Ag8P (space group I4/mmm, #139), (1 1 0) slab, 12.1 Å slab
functional: HSE12s
work function φ: 4.1 eV

Zr2Ru3PdSi3 (space group Amm2), (010) surface, 21.7 Å film
functional: optPBE-vdW
work function φ: 3.9 eV

NaRb2P (space group P6_3/mmc, #194), (10-10) slab, 4.6 Å slab
functional: sX-LDA
work function φ: 1.8 eV

TiZrGe (space group P-62m, #189), (10-10) slab, 6.1 Å slab
functional: r2SCAN
work function φ: 3.7 eV

ordered In0.25Ga0.75 (space group I4/mmm, #139), (1 0 0) slab, 8.1 Å slab
functional: HSE06
work function φ: 4.1 eV

NaCl-type RuH, (1 1 0) slab, 9.8 Å slab
functional: r2SCAN+SOC
work function φ: 4.4 eV

RuIr2Co2 (space group R-3m), (0001) surface, 10.5 Å film
functional: r2SCAN
work function φ: 5.5 eV

Ga3Pt2Mg4, (100) slab, ca. 14 Å thick, in the ordered crystal's own setting, outermost Mg sites occupied by Al
functional: r2SCAN
work function φ: 4.2 eV

Ir2TaMg (space group P4/mmm, #123), (1 1 0) slab, 8.5 Å slab
functional: r2SCAN+rVV10
work function φ: 4.8 eV

GaOsNbMg (space group F-43m, #216), (1 1 0) slab, 6.6 Å slab
functional: PBEsol
work function φ: 4.1 eV

InIr2Ca2 (space group P4/mbm, #127), (1 0 0) slab, 10.3 Å slab
functional: HSE12s
work function φ: 2.8 eV

CrW4V5 (space group P4/mmm, #123), (1 1 0) slab, 8.5 Å slab
functional: PBEsol
work function φ: 4.9 eV

AgMg2BaSi (space group I4mm, #107), (1 0 0) slab, 4.5 Å slab
functional: r2SCAN+SOC
work function φ: 2.3 eV

AuAgTe (space group C2/m, #12), (0 0 1) slab, 16.7 Å slab
functional: HSE06
work function φ: 5.1 eV

Ag6Pd7 (space group R-3m, #166), (10-11) slab, 13.3 Å slab
functional: HSE06
work function φ: 4.5 eV

ZnBa2, (110) slab, roughly 12 Å in thickness, outermost Ba sites occupied by Sr
functional: HSE06
work function φ: 2.7 eV

LaBaSi2 (space group Cmcm, #63), (1 0 0) slab, 11.4 Å slab
functional: r2SCAN+rVV10
work function φ: 3.1 eV

CuAuZr (space group I4mm, #107), (1 0 0) slab, 5.1 Å slab
functional: r2SCAN+SOC
work function φ: 4.1 eV

Ni (space group Fm-3m), (111) surface, 18.0 Å film
functional: r2SCAN
work function φ: 4.9 eV
expt.: work function 5.2 eV ((111) face)

Ag4NiSc5, (110) slab, ca. 9 Å thick, in the ordered crystal's own setting, outermost Ag sites occupied by Cd
functional: r2SCAN
work function φ: 3.9 eV

MgTaPt2, (110) film, about 12 Å thick, with In for the outermost Mg
functional: LDA
work function φ: 4.9 eV

BaAu2Sn (space group R-3m), (10-10) surface, 8.2 Å film
functional: HSE06
remark: doubtful
work function φ: 3.3 eV

Al5Cu2Co2Ir (space group C2/m, #12), (0 1 0) slab, 8.0 Å slab
functional: PBEsol
work function φ: 4.7 eV

Al4Co2Ru3Nb (space group P4mm, #99), (1 1 0) slab, 4.2 Å slab
functional: PBEsol
work function φ: 4.6 eV